LDA+U predicts that MgV₂O₃ (No. 139) has a spin-spiral wavenumber q (generalised Bloch theorem) of 850 ° per nm. LDA+U predicts that Al₂VO₄ (No. 59) has a spin-spiral wavenumber q (generalised Bloch theorem) of 230 ° per nm. LDA+U gives Fe₃GaO₄F₄ (No. 26) a spin-spiral wavenumber q (generalised Bloch theorem) of 315 ° per nm.